Simulation summary

BH3 adsorbed on bare Mo(110), coverage 0.89 per nm², intact | r2SCAN+rVV10 | shortest bond from adsorbate B to surface Mo: 2.29 Å | shortest bond from adsorbate H to surface Mo: 1.95 Å | largest change in B-H bond length on adsorption: 0.093 Å